Crystal; Space group; Case; Method; Remark; Result
GeSe2; Ibam; holes; r2SCAN + SOC; The undoped crystal's own electrons and holes change the coefficient by 10 μV/K or more up to 10¹⁸ per cm³ at 900 K, and the second set's often at heavier doping and lower temperature too. Those values hang on the gap, and on giving electrons and holes the same relaxation time. r2SCAN usually makes a gap too narrow. HSE06 gives these bands a gap of 1.71 eV; "Seebeck coefficient at 600 K (doping 1e+18 per cm³) 708 μV/K; Seebeck coefficient at 600 K (doping 1e+19 per cm³) 511 μV/K; Seebeck coefficient at 600 K (doping 1e+20 per cm³) 319 μV/K; Seebeck coefficient at 600 K (doping 1e+21 per cm³) 149 μV/K"
RhTiAs; F-43m; hole transport; r2SCAN + SOC; The undoped crystal's own electrons and holes change the coefficient by 10 μV/K or more up to 10¹⁸ per cm³ at 900 K, and the second set's often at heavier doping and lower temperature too. Those values hang on the gap, and on giving electrons and holes the same relaxation time. r2SCAN usually makes a gap too narrow. HSE06 gives these bands a gap of 1.59 eV; "Seebeck coefficient at 600 K (doping 1e+18 per cm³) 680 μV/K; Seebeck coefficient at 600 K (doping 1e+19 per cm³) 482 μV/K; Seebeck coefficient at 600 K (doping 1e+20 per cm³) 291 μV/K; Seebeck coefficient at 600 K (doping 1e+21 per cm³) 134 μV/K"
Ag3SiP7; P21/m; hole transport; HSE06 + SOC; -; "Seebeck coefficient at 600 K (doping 1e+18 per cm³) 589 μV/K; Seebeck coefficient at 600 K (doping 1e+19 per cm³) 392 μV/K; Seebeck coefficient at 600 K (doping 1e+20 per cm³) 203 μV/K; Seebeck coefficient at 600 K (doping 1e+21 per cm³) 72 μV/K"
ZnCaAs; C2/m; free carriers (electrons); HSE06 + SOC; -; "Seebeck coefficient at 600 K (doping 1e+18 per cm³) -538 μV/K; Seebeck coefficient at 600 K (doping 1e+19 per cm³) -344 μV/K; Seebeck coefficient at 600 K (doping 1e+20 per cm³) -180 μV/K; Seebeck coefficient at 600 K (doping 1e+21 per cm³) -112 μV/K"
MgZnO2; Pmc21; holes; HSE06 + SOC; -; "Seebeck coefficient at 600 K (doping 1e+18 per cm³) 806 μV/K; Seebeck coefficient at 600 K (doping 1e+19 per cm³) 608 μV/K; Seebeck coefficient at 600 K (doping 1e+20 per cm³) 410 μV/K; Seebeck coefficient at 600 K (doping 1e+21 per cm³) 218 μV/K"
TlH2PO4; P21/c; hole transport; HSE06 + SOC; -; "Seebeck coefficient at 600 K (doping 1e+18 per cm³) 726 μV/K; Seebeck coefficient at 600 K (doping 1e+19 per cm³) 528 μV/K; Seebeck coefficient at 600 K (doping 1e+20 per cm³) 332 μV/K; Seebeck coefficient at 600 K (doping 1e+21 per cm³) 152 μV/K"
Al2BaO4; Ama2; free carriers (electrons); HSE06 + SOC; -; "Seebeck coefficient at 600 K (doping 1e+18 per cm³) -482 μV/K; Seebeck coefficient at 600 K (doping 1e+19 per cm³) -286 μV/K; Seebeck coefficient at 600 K (doping 1e+20 per cm³) -115 μV/K"
ZrCaO3; R3c; free carriers (electrons); HSE06 + SOC; -; "Seebeck coefficient at 600 K (doping 1e+18 per cm³) -747 μV/K; Seebeck coefficient at 600 K (doping 1e+19 per cm³) -549 μV/K; Seebeck coefficient at 600 K (doping 1e+20 per cm³) -353 μV/K; Seebeck coefficient at 600 K (doping 1e+21 per cm³) -177 μV/K"
InBi3Ag4S8; R-3m; free carriers (electrons); HSE06 + SOC; -; "Seebeck coefficient at 600 K (doping 1e+18 per cm³) 13 μV/K; Seebeck coefficient at 600 K (doping 1e+19 per cm³) -60 μV/K; Seebeck coefficient at 600 K (doping 1e+20 per cm³) -61 μV/K"
Ba2BiSbO6; Fm-3m; electrons; r2SCAN + SOC; -; "Seebeck coefficient at 600 K (doping 1e+18 per cm³) -580 μV/K; Seebeck coefficient at 600 K (doping 1e+19 per cm³) -383 μV/K; Seebeck coefficient at 600 K (doping 1e+20 per cm³) -197 μV/K; Seebeck coefficient at 600 K (doping 1e+21 per cm³) -69 μV/K"
Zr2NiAs2; P63/mmc; electrons; r2SCAN + SOC; The undoped crystal's own electrons and holes change the coefficient by 10 μV/K or more up to 10²¹ per cm³ at 300 K, up to 10²¹ at 600 K and up to 10²¹ at 900 K, and the second set's often at heavier doping and lower temperature too. Those values hang on the overlap, and on giving electrons and holes the same relaxation time. r2SCAN can close a real gap. HSE06 gives these bands no gap; "Seebeck coefficient at 600 K (doping 1e+18 per cm³) -31 μV/K; Seebeck coefficient at 600 K (doping 1e+19 per cm³) -31 μV/K; Seebeck coefficient at 600 K (doping 1e+20 per cm³) -32 μV/K; Seebeck coefficient at 600 K (doping 1e+21 per cm³) -40 μV/K"
SnGa4O7; Pmn21; hole transport; r2SCAN + SOC; -; "Seebeck coefficient at 600 K (doping 1e+18 per cm³) 758 μV/K; Seebeck coefficient at 600 K (doping 1e+19 per cm³) 560 μV/K; Seebeck coefficient at 600 K (doping 1e+20 per cm³) 364 μV/K; Seebeck coefficient at 600 K (doping 1e+21 per cm³) 177 μV/K"
V4Bi6SrO20; P-1; hole transport; HSE06 + SOC; -; "Seebeck coefficient at 600 K (doping 1e+18 per cm³) 715 μV/K; Seebeck coefficient at 600 K (doping 1e+19 per cm³) 517 μV/K; Seebeck coefficient at 600 K (doping 1e+20 per cm³) 318 μV/K; Seebeck coefficient at 600 K (doping 1e+21 per cm³) 108 μV/K"
Ba2SiP2; P21/c; free carriers (electrons); r2SCAN + SOC; The undoped crystal's own electrons and holes change the coefficient by 10 μV/K or more up to 10¹⁸ per cm³ at 600 K and up to 10¹⁹ at 900 K, and the second set's often at heavier doping and lower temperature too. Those values hang on the gap, and on giving electrons and holes the same relaxation time. r2SCAN usually makes a gap too narrow. HSE06 gives these bands a gap of 0.80 eV; "Seebeck coefficient at 600 K (doping 1e+18 per cm³) -506 μV/K; Seebeck coefficient at 600 K (doping 1e+19 per cm³) -364 μV/K; Seebeck coefficient at 600 K (doping 1e+20 per cm³) -181 μV/K; Seebeck coefficient at 600 K (doping 1e+21 per cm³) -58 μV/K"
SrB2S4; P21/c; hole transport; r2SCAN + SOC; -; "Seebeck coefficient at 600 K (doping 1e+18 per cm³) 707 μV/K; Seebeck coefficient at 600 K (doping 1e+19 per cm³) 508 μV/K; Seebeck coefficient at 600 K (doping 1e+20 per cm³) 310 μV/K; Seebeck coefficient at 600 K (doping 1e+21 per cm³) 111 μV/K"
Rb2Si4O9; P63/m; holes; r2SCAN + SOC; -; "Seebeck coefficient at 600 K (doping 1e+18 per cm³) 772 μV/K; Seebeck coefficient at 600 K (doping 1e+19 per cm³) 574 μV/K; Seebeck coefficient at 600 K (doping 1e+20 per cm³) 376 μV/K; Seebeck coefficient at 600 K (doping 1e+21 per cm³) 181 μV/K"
Sr4BiAsO; I4mm; holes; HSE06 + SOC; -; "Seebeck coefficient at 600 K (doping 1e+18 per cm³) 510 μV/K; Seebeck coefficient at 600 K (doping 1e+19 per cm³) 313 μV/K; Seebeck coefficient at 600 K (doping 1e+20 per cm³) 128 μV/K; Seebeck coefficient at 600 K (doping 1e+21 per cm³) 48 μV/K"
NH4BPO4F; P213; free carriers (electrons); r2SCAN + SOC; -; "Seebeck coefficient at 600 K (doping 1e+18 per cm³) -509 μV/K; Seebeck coefficient at 600 K (doping 1e+19 per cm³) -312 μV/K; Seebeck coefficient at 600 K (doping 1e+20 per cm³) -136 μV/K"
ZnN2H6Se4; P21; free carriers (electrons); HSE06 + SOC; -; "Seebeck coefficient at 600 K (doping 1e+18 per cm³) -604 μV/K; Seebeck coefficient at 600 K (doping 1e+19 per cm³) -406 μV/K; Seebeck coefficient at 600 K (doping 1e+20 per cm³) -210 μV/K; Seebeck coefficient at 600 K (doping 1e+21 per cm³) -63 μV/K"
In2ZnTe4; I-4; hole transport; r2SCAN + SOC; -; "Seebeck coefficient at 600 K (doping 1e+18 per cm³) 565 μV/K; Seebeck coefficient at 600 K (doping 1e+19 per cm³) 370 μV/K; Seebeck coefficient at 600 K (doping 1e+20 per cm³) 189 μV/K; Seebeck coefficient at 600 K (doping 1e+21 per cm³) 67 μV/K"
Mg3CrN4; Pmn21; holes; r2SCAN + SOC; -; "Seebeck coefficient at 600 K (doping 1e+18 per cm³) 771 μV/K; Seebeck coefficient at 600 K (doping 1e+19 per cm³) 573 μV/K; Seebeck coefficient at 600 K (doping 1e+20 per cm³) 376 μV/K; Seebeck coefficient at 600 K (doping 1e+21 per cm³) 192 μV/K"
Ca2BaSb2; P-3m1; hole transport; HSE06 + SOC; -; "Seebeck coefficient at 600 K (doping 1e+18 per cm³) 617 μV/K; Seebeck coefficient at 600 K (doping 1e+19 per cm³) 421 μV/K; Seebeck coefficient at 600 K (doping 1e+20 per cm³) 241 μV/K; Seebeck coefficient at 600 K (doping 1e+21 per cm³) 119 μV/K"
MgSr2AsP; Cmc21; hole transport; HSE06 + SOC; -; "Seebeck coefficient at 600 K (doping 1e+18 per cm³) 581 μV/K; Seebeck coefficient at 600 K (doping 1e+19 per cm³) 385 μV/K; Seebeck coefficient at 600 K (doping 1e+20 per cm³) 204 μV/K; Seebeck coefficient at 600 K (doping 1e+21 per cm³) 84 μV/K"
ThOS; P4/nmm; hole transport; HSE06 + SOC; -; "Seebeck coefficient at 600 K (doping 1e+18 per cm³) 589 μV/K; Seebeck coefficient at 600 K (doping 1e+19 per cm³) 392 μV/K; Seebeck coefficient at 600 K (doping 1e+20 per cm³) 203 μV/K; Seebeck coefficient at 600 K (doping 1e+21 per cm³) 67 μV/K"